DFT results

In2AlN3 (space group Immm), on the lattice of Sc2AlN3 / DFT (r2SCAN) / mean nearest-neighbor separation 2.114 Å / average distance from the In site to its 6 nearest neighbors 2.233 Å
HfZrO4 (HZO) (space group P21/m), +1% strain along the [100] axis, no transverse cell relaxation / DFT (PBEsol) / mean nearest-neighbor separation 2.060 Å / smallest first-neighbour distance of hafnium 2.054 Å / d_max from Hf to its first coordination shell 2.060 Å